Computed values

clean (110) facet of W, reaction Hf(MeCp)2Me(OMe) → C14H19HfO* + H* (by C-H scission; Hf(MeCp)2Me(OMe) = methoxo(methyl)bis(methylcyclopentadienyl)hafnium) at a full inhibitor layer of butanethiol (bound by BuSH → C4H9* + S* + ½ H2; 2.7 per nm²), in-plane cell area 1.48 nm² by r2SCAN+rVV10 (remark: not checked against measurements) => transition-state energy relative to the separated reactants 0.54 eV, activation barrier relative to the adsorbed state 1.45 eV, inhibitor-induced shift in transition-state energy (inhibited minus uninhibited surface, each at its best site) 3.47 eV, reaction energy to the adsorbed products, relative to the separated reactants -0.34 eV
methylated amorphous SiO2 (a model of SiOCH), with 2.8 Si-CH3 and 1.4 OH per nm², reaction Ru(tmm)(CO)3 → Ru(tmm)(CO)2* + CO (Ru(tmm)(CO)3 = tricarbonyl(trimethylenemethane)ruthenium) at a full inhibitor layer of 1,3-dimethylimidazol-2-ylidene (bound by IMe + H* → C5H9N2*; 0.7 per nm²), 1.45 nm² cell by rev-vdW-DF2//r2SCAN+rVV10 (remark: not checked against measurements; an unconfirmed saddle; one patch of a glass that a learned potential made; the slab may have a lower form) => transition-state energy relative to the separated reactants 1.17 eV, activation barrier relative to the adsorbed state 1.64 eV, inhibitor-induced shift in transition-state energy (inhibited minus uninhibited surface, each at its best site) -0.04 eV
non-crystalline Si<sub>3</sub>N<sub>4</sub> with 4.3 surface NH<sub>2</sub> and 4.3 surface NH per square nanometer, reaction N-[C2H6ClSi]* + Ru(EtCp)2 → N-Ru(EtCp)* + [C2H6ClSi]EtCp (Ru(EtCp)2 = bis(ethylcyclopentadienyl)ruthenium) at a full inhibitor layer of dichlorodimethylsilane (bound by SiMe2Cl2 + H* → SiC2H6Cl* + HCl; 2.6 per nm²), in-plane cell area 1.16 nm² by HSE06-D3(BJ)//r2SCAN+rVV10 (remark: not checked against measurements; from a constrained structure, not a true saddle; its edge-sharing tetrahedra may be unusually reactive; one patch of a glass that a learned potential made; the slab has a lower form) => transition-state energy relative to the separated reactants 5.53 eV, activation barrier relative to the adsorbed state 6.42 eV
clean (0001) facet of Ru, reaction Ru(cymene)(chd) → C16H21Ru* + H* (by C-H scission; Ru(cymene)(chd) = (1,3-cyclohexadiene)(p-cymene)ruthenium) at a full inhibitor layer of butanethiol (bound by BuSH → C4H9S* + ½ H2; 5.7 per nm²), less one molecule per cell,, in-plane cell area 1.57 nm² by optB88-vdW//r2SCAN+rVV10 (remark: not checked against measurements; an unconfirmed saddle) => transition-state energy relative to the separated reactants 0.43 eV, activation barrier relative to the adsorbed state 1.51 eV, inhibitor-induced shift in transition-state energy (inhibited minus uninhibited surface, each at its best site) 2.18 eV
amorphous Al<sub>2</sub>O<sub>3</sub> with 7.2 OH/nm², reaction O-[C4H11Si]* + MoCl5 → O-MoCl4* + [C4H11Si]Cl at a full inhibitor layer of butylsilane (bound by SiH3(nBu) + H* → SiC4H11* + H2; 2.7 per nm²), in-plane cell area 1.11 nm² by optB88-vdW//r2SCAN+rVV10 (remark: not checked against measurements; an unconfirmed saddle; one patch of a glass that a learned potential made; the slab has a lower form) => transition-state energy relative to the separated reactants -0.49 eV, activation barrier relative to the adsorbed state 0.67 eV
clean (110) facet of Mo, reaction GaMe3 → GaMe2* + Me* (GaMe3 = trimethylgallium) at a full inhibitor layer of butanethiol (bound by BuSH → C4H9S* + ½ H2; 5.9 per nm²), in-plane cell area 1.54 nm² by r2SCAN+rVV10 (remark: not checked against measurements; a higher saddle may lie on the way; the inhibitors move aside, over an unknown barrier; the top may be a constrained point on the way into the layer) => transition-state energy relative to the separated reactants 1.90 eV